compound	symmetry	case	functional	result
gallium arsenide (GaAs)	No. 216	periodically ordered alloy containing 1 Al_Ga per 8 Ga lattice sites, neutral Ga7AlAs8 cell of symmetry F-43m, in tension along [111], other stresses relaxed	RPBE	true tensile stress (at 1% tensile strain) 1.12 GPa; true tensile stress (at 2.5% tensile strain) 2.71 GPa; true tensile stress (at 5% tensile strain) 5.14 GPa; true tensile stress (at 7.5% tensile strain) 7.17 GPa; true tensile stress (at 10% tensile strain) 8.71 GPa; true tensile stress (at 12.5% tensile strain) 9.62 GPa
silicon (Si)	No. 227	in uniaxial strain normal to (110), lateral lattice held	r²SCAN	true tensile stress (at 1.2% tensile strain) 2.31 GPa; true tensile stress (at 3% tensile strain) 5.49 GPa; true tensile stress (at 6% tensile strain) 10.2 GPa; true tensile stress (at 9% tensile strain) 14.1 GPa; true tensile stress (at 12% tensile strain) 17.2 GPa; true tensile stress (at 15% tensile strain) 19.6 GPa